Simulation summary

Q: What does HSE06 on r²SCAN geometries give for a Zn atom (bonded to 4 O; 2.47 Å from the defect) at interstitial H (charge -1; as H on metal; nearest metals Zn at 1.7 Å, Zn at 1.7 Å, Zn at 2.5 Å, Zn at 2.7 Å and Zn at 2.8 Å) in amorphous In-Zn mixed oxide with a molar In-to-Zn ratio of 1:3 (remark: such values missed their lab check; a learned potential made the glass; usually not the lowest form at this charge)?
A: The ⁶⁷Zn NMR quadrupolar coupling parameter C_Q is -27.0 MHz.

Q: What does RPBE-D3//r²SCAN+rVV10 give for EtCOOH adsorbed on α-cristobalite SiO2(101) with 2.4 OSiMe3 and 2.4 OH per nm² (coverage 0.61 per nm², intact) (remark: not checked against measurements; distant slab atoms move, so it may depend on the cell's size; one of several forms of this termination; at best metastable, as a reacted form is lower in r2SCAN+rVV10)?
A: The ΔE$_{ads}$ (negative means binding) is -0.69 eV.